Calculated properties

rev-vdW-DF2 predicts that Co2 Ni1 Ru2 (P2/m, #10) (-2% isotropic strain within the (001) plane) has a total magnetic moment per atom of 0.71 μB/atom. HSE06 gives Be1 Mn3 Se4 (R3m, #160) (remark: not the ground state) a total magnetic moment per atom of 1.88 μB/atom. rSCAN predicts that Al1 Cu2 V1 (Fm3̄m, #225) has a total magnetic moment per atom of 0.53 μB/atom. r2SCAN predicts that In1 Mn2 O6 Sb1 (R3, #146) (at the lattice parameters of Mg₂InSbO₆) has a total magnetic moment per atom of 1.00 μB/atom. PBEsol+SOC gives CoRh2Pt (I-4m2) (on the lattice of RuRh2Pt) a total magnetic moment per atom of 0.63 μB/atom. r2SCAN+rVV10 predicts that F2 Fe2 O1 Pb2 S2 (I4/mmm, #139) (-3% isotropic strain within the (001) plane) has a total magnetic moment per atom of 0.89 μB/atom. HISS predicts that thortveitite-type cobalt pyroarsenate (under 10 GPa pressure) has a total magnetic moment per atom of 0.55 μB/atom. HSE03 predicts that Co1 Ni5 (P4/mmm, #123) (uniaxial ε_[110] = +1.6%, ε_⊥ = 0) (remark: doubtful: the cell isn't fully relaxed) has a total magnetic moment per atom of 1.04 μB/atom. PBEsol predicts that RbMoF6 (R-3) has a total magnetic moment per atom of 0.12 μB/atom. r2SCAN+SOC gives Co1 Ni1 Pt2 (P4/mmm, #123) a total magnetic moment per atom of 0.95 μB/atom. SCAN+rVV10 gives nickel(II) tungstate (P2/c, #13) (+0.75% isotropic strain within the (010) plane) (remark: not the ground state) a total magnetic moment per atom of 0.33 μB/atom. PBEsol predicts that CrSbF6 (R-3) (+3% shear strain between [1-100] and [0001]) has a total magnetic moment per atom of 0.38 μB/atom. HSE06 predicts that Co2 N1 Ni1 Zn1 (P4/mmm, #123) has a total magnetic moment per atom of 0.64 μB/atom. PBEsol+U gives F6 Sr1 V1 (R3̄m, #166) (+2% biaxial strain in (112̄0), no Poisson relaxation) a total magnetic moment per atom of 0.12 μB/atom. HSE06 gives Mn5SSe3Te (R3m) (remark: not the ground state) a total magnetic moment per atom of 2.50 μB/atom. MS1 gives Cs2 F1 I3 V1 (Immm, #71) a total magnetic moment per atom of 0.43 μB/atom. AM05 predicts that C4 Cr3 Nb1 (Pm3̄m, #221) has a total magnetic moment per atom of 0.54 μB/atom. r2SCAN gives MnFe2Pb3 (Cmmm) a total magnetic moment per atom of 1.49 μB/atom. PBEsol+SOC gives Ni1 Pt4 (I4/m, #87) a total magnetic moment per atom of 0.18 μB/atom. HSE06 predicts that Bi1 Mn2 Rh2 Sb1 (P4̄m2, #115) has a total magnetic moment per atom of 1.34 μB/atom. r2SCAN gives InFeB2O6 (R-3) (+1% uniaxial strain along [11-20]) (remark: not the ground state) a total magnetic moment per atom of 0.50 μB/atom. WC predicts that Co4 Ni1 Ta1 (F4̄3m, #216) has a total magnetic moment per atom of 0.68 μB/atom. LDA predicts that TaNiCuAl (F-43m) (on the lattice of TaIrCuAl) has a total magnetic moment per atom of 0.00 μB/atom. LDA gives CaNiMnGe2 (I-4m2) (remark: doubtful: the cells may be in different spin or electronic states, so their differences needn't come from the stated change) a total magnetic moment per atom of 0.17 μB/atom. r2SCAN predicts that Ag1 Br4 Fe1 Na1 (P2/m, #10) has a total magnetic moment per atom of 0.57 μB/atom. HISS predicts that Co2FeAl (Fm-3m) has a total magnetic moment per atom of 1.51 μB/atom. In experiments on it, the saturation moment per atom is 1.3 μB (Heusler, polycrystal, 4.2 K, SQUID magnetometry). LDA gives Cr1 Mo2 Pt8 W1 (I4/mmm, #139) a total magnetic moment per atom of 0.05 μB/atom. PBEsol gives Sr2Co6Al3Ga (P-6m2) a total magnetic moment per atom of 0.35 μB/atom. LAK predicts that Ba1 Fe1 O6 Ru1 (P312, #149) has a total magnetic moment per atom of 0.67 μB/atom. PBEsol+SOC gives Pd6 Sc4 Ti1 V1 (C2/m, #12) a total magnetic moment per atom of 0.26 μB/atom. HSE06 gives Mo1 S3 Te1 Ti1 (P3m1, #156) a total magnetic moment per atom of 0.01 μB/atom. WC gives Cu1 F6 Ge1 (P1̄, #2) (-0.5% isotropic strain within the (001) plane) a total magnetic moment per atom of 0.12 μB/atom.